DFT results

GaAl2P3 (space group #156), neutral P-site vacancy (next to 1 Al and 3 Ga), supercell size: 24 atoms by PBEsol+D3 (remark: doubtful: the moment doesn't fit the electron count, so bands are partly filled on this k-mesh) => net μ_spin per cell 0.555 μB, max. atomic spin moment ms 0.100 μB
FeSi2 (space group #64), Co at the Fe position (site 2 of 2), on 1 of 8 sublattice sites by DFT (PBEsol) (remark: doubtful) => net μ_spin per cell 0.082 μB, max. atomic spin moment ms 0.024 μB
SrY2O4 (space group #141), Na at the Sr position, on 1 of 4 sublattice sites by AM05 => net μ_spin per cell 0.987 μB, max. atomic spin moment ms 0.100 μB
ZnIn2SnP4 (space group #121), Ti at the In position, on 1 of 8 sublattice sites by DFT (PBEsol) => net μ_spin per cell 0.995 μB, max. atomic spin moment ms 0.639 μB
Ga4Al2P3As3 (space group #6), neutral Al-on-As antisite defect (site 1 of 3), supercell size: 24 atoms by SOGGA11 (remark: doubtful) => net μ_spin per cell 0.153 μB, max. atomic spin moment ms 0.014 μB
Y2OS2 (space group #14), As at the S position (5-fold site), on 1 of 16 sublattice sites by r2SCAN+D3(BJ)-ATM => net μ_spin per cell 1 μB, max. atomic spin moment ms 0.471 μB
ZnGa2SnN4 (space group #25), vanadium at the Sn position, on 1 of 4 sublattice sites by DFT (r2SCAN) => net μ_spin per cell 1 μB, max. atomic spin moment ms 0.826 μB
Cu2HgSiS4 (space group #31), Re at the Hg position, on 1 of 4 sublattice sites by DFT (PBEsol) (remark: doubtful: the cell isn't fully relaxed) => net μ_spin per cell 0.926 μB, max. atomic spin moment ms 0.316 μB